First-principles data

pristine (100) facet of Cu, ordered monolayer of the phosphonic acid C11H25O3P (R-PO(OH)2 → RPO3H* + ½ H2, R = undecyl), coverage 5.26 molecules nm⁻², 2 per surface cell by r2SCAN+rVV10 on rev-vdW-DF2 geometries (remark: not checked against measurements; a proton has passed between the heads, so the equation gives their average form) => energy of reaction per attached molecule starting from the unfunctionalised substrate and the gas (negative if downhill) -2.87 eV
pristine (110) facet of Mo, ordered monolayer of the alkyne C8H6 (R-C≡CH → RCC* + ½ H2, R = phenyl), coverage 4.77 molecules nm⁻², 2 per surface cell by r2SCAN+rVV10 on rev-vdW-DF2 geometries (remark: not checked against measurements) => energy of reaction per attached molecule starting from the unfunctionalised substrate and the gas (negative if downhill) -3.94 eV, Φ<sub>bare</sub> 4.75 eV
pristine (110) facet of W, ordered monolayer of the thiol C4H10S (R-SH → RS* + ½ H2, R = butyl), coverage 3.54 molecules nm⁻², 1 per surface cell by rev-vdW-DF2 (remark: not checked against measurements) => energy of reaction per attached molecule starting from the unfunctionalised substrate and the gas (negative if downhill) -2.70 eV, area-normalized reaction energy with respect to the uncoated substrate and the vapor (negative values favorable) -9.5 eV/nm², Φ<sub>bare</sub> 5.06 eV
pristine (0001) facet of Co, ordered monolayer of the amine C4H11N (R-NH2 → RNH2*, R = butyl), coverage 5.44 molecules nm⁻², 2 per surface cell by rev-vdW-DF2 (remark: not checked against measurements) => energy of reaction per attached molecule starting from the unfunctionalised substrate and the gas (negative if downhill) -0.97 eV, area-normalized reaction energy with respect to the uncoated substrate and the vapor (negative values favorable) -5.3 eV/nm², Φ<sub>bare</sub> 5.23 eV
clean alpha-Al<sub>2</sub>O<sub>3</sub> (0001), ordered monolayer of the carboxylic acid C19H38O2 (R-COOH → RCOO* + H*, R = octadecyl, H* on a surface anion), coverage 5.11 molecules nm⁻², 1 per surface cell by r2SCAN+rVV10 on rev-vdW-DF2 geometries (remark: not checked against measurements) => energy of reaction per attached molecule starting from the unfunctionalised substrate and the gas (negative if downhill) -3.59 eV
pristine (-111) facet of monoclinic-phase ZrO<sub>2</sub>, ordered monolayer of the thiol C8H18S (R-SH → RS* + H*, R = octyl, H* on a surface anion), coverage 4.51 molecules nm⁻², 2 per surface cell by r2SCAN+rVV10 on rev-vdW-DF2 geometries (remark: not checked against measurements; protons moved, so the layer isn't quite the equation's product) => energy of reaction per attached molecule starting from the unfunctionalised substrate and the gas (negative if downhill) -1.81 eV
pristine (111) facet of Au, ordered monolayer of the thiol C7H8S (R-SH → RS* + ½ H2, R = benzyl), coverage 3.43 molecules nm⁻², 1 per surface cell by rev-vdW-DF2 (remark: not checked against measurements; without the metal adatoms that real thiolates bind; without the herringbone reconstruction) => energy of reaction per attached molecule starting from the unfunctionalised substrate and the gas (negative if downhill) -0.96 eV, area-normalized reaction energy with respect to the uncoated substrate and the vapor (negative values favorable) -3.3 eV/nm²
pristine (111) face of Cu<sub>2</sub>O, ordered monolayer of the alcohol C4H10O (R-OH → RO* + H*, R = butyl, H* on a surface anion), coverage 4.84 molecules nm⁻², 3 per surface cell by BEEF-vdW on rev-vdW-DF2 geometries (remark: not checked against measurements; a non-stoichiometric surface may be more stable; not every molecule is bonded to the surface; protons moved, so the layer isn't quite the equation's product; includes a rearrangement of the surface) => energy of reaction per attached molecule starting from the unfunctionalised substrate and the gas (negative if downhill) -0.99 eV
pristine (111) facet of Pt, ordered monolayer of the thiol C11H24S (R-SH → RS* + ½ H2, R = undecyl), coverage 4.28 molecules nm⁻², 2 per surface cell by optB88-vdW on rev-vdW-DF2 geometries (remark: not checked against measurements) => energy of reaction per attached molecule starting from the unfunctionalised substrate and the gas (negative if downhill) -2.68 eV
α-quartz SiO2(0001) with 9.7 geminal silanols per nm², ordered monolayer of the aminosilane C10H17NSi (O-H* + R-SiMe2(NMe2) → O-SiMe2R* + HNMe2, R = phenyl), 3.25 molecules per nm², 2 per cell by r2SCAN+rVV10 on rev-vdW-DF2 geometries (remark: not checked against measurements; includes a rearrangement of the surface) => energy of reaction per attached molecule starting from the unfunctionalised substrate and the gas (negative if downhill) -0.32 eV
pristine (-111) facet of monoclinic-phase HfO<sub>2</sub>, ordered monolayer of the phosphonic acid C11H23O3P (R-PO(OH)2 → RPO3H* + H*, R = undec-10-enyl, H* on a surface anion), coverage 2.29 molecules nm⁻², 1 per surface cell by optB88-vdW on rev-vdW-DF2 geometries (remark: not checked against measurements; protons moved, so the layer isn't quite the equation's product) => energy of reaction per attached molecule starting from the unfunctionalised substrate and the gas (negative if downhill) -4.73 eV
pristine (001) facet of monoclinic-phase WO<sub>3</sub>, ordered monolayer of the phosphonic acid C11H25O3P (R-PO(OH)2 → RPO3H* + H*, R = undecyl, H* on a surface anion), coverage 1.84 molecules nm⁻², 1 per surface cell by r2SCAN+rVV10 on rev-vdW-DF2 geometries (remark: not checked against measurements; protons moved, so the layer isn't quite the equation's product) => energy of reaction per attached molecule starting from the unfunctionalised substrate and the gas (negative if downhill) -2.86 eV
pristine (111) facet of Ni, ordered monolayer of the thiol C2H6S (R-SH → RS* + ½ H2, R = ethyl), coverage 5.5 molecules nm⁻², 2 per surface cell by BEEF-vdW on rev-vdW-DF2 geometries (remark: not checked against measurements) => energy of reaction per attached molecule starting from the unfunctionalised substrate and the gas (negative if downhill) -1.27 eV, Φ<sub>bare</sub> 5.28 eV
bare TiN(100), ordered monolayer of the alkyne C14H26 (R-C≡CH → RCC* + ½ H2, R = dodecyl), 3.74 molecules per nm², 1 per cell by BEEF-vdW on rev-vdW-DF2 geometries (remark: not checked against measurements) => energy of reaction per attached molecule starting from the unfunctionalised substrate and the gas (negative if downhill) -1.08 eV, Φ<sub>bare</sub> 3.15 eV
bare Rh(111), ordered monolayer of the thiol C8H18S (R-SH → RS* + ½ H2, R = octyl), 4.6 molecules per nm², 2 per cell by rev-vdW-DF2 (remark: not checked against measurements) => energy of reaction per attached molecule starting from the unfunctionalised substrate and the gas (negative if downhill) -2.55 eV, area-normalized reaction energy with respect to the uncoated substrate and the vapor (negative values favorable) -11.7 eV/nm², Φ<sub>bare</sub> 5.46 eV
pristine (0001) facet of Ru, ordered monolayer of the phosphonic acid C11H25O3P (R-PO(OH)2 → RPO3H* + ½ H2, R = undecyl), coverage 4.54 molecules nm⁻², 2 per surface cell by rev-vdW-DF2 (remark: not checked against measurements) => energy of reaction per attached molecule starting from the unfunctionalised substrate and the gas (negative if downhill) -2.94 eV, area-normalized reaction energy with respect to the uncoated substrate and the vapor (negative values favorable) -13.3 eV/nm², Φ<sub>bare</sub> 5.34 eV
pristine anatase TiO<sub>2</sub>(101), ordered monolayer of the phosphonic acid C11H25O4P (R-PO(OH)2 → RPO3H* + H*, R = 11-hydroxyundecyl, H* on a surface anion), coverage 3.45 molecules nm⁻², 2 per surface cell by r2SCAN+rVV10 on rev-vdW-DF2 geometries (remark: not checked against measurements) => energy of reaction per attached molecule starting from the unfunctionalised substrate and the gas (negative if downhill) -3.30 eV
hydrogen-terminated silicon (111) surface with a single hydrogen atom on every outermost silicon atom, ordered monolayer of the alkene C14H28 (Si-H* + R-CH=CH2 → Si-CH2CH2R*, R = dodecyl), coverage 3.91 molecules nm⁻², 2 per surface cell by BEEF-vdW on rev-vdW-DF2 geometries (remark: not checked against measurements) => energy of reaction per attached molecule starting from the unfunctionalised substrate and the gas (negative if downhill) -1.73 eV
pristine (10-10) face of GaN, ordered monolayer of the thiol C18H38S (R-SH → RS* + H*, R = octadecyl, H* on a surface anion), coverage 4.06 molecules nm⁻², 2 per surface cell by BEEF-vdW on rev-vdW-DF2 geometries (remark: not checked against measurements) => energy of reaction per attached molecule starting from the unfunctionalised substrate and the gas (negative if downhill) -3.58 eV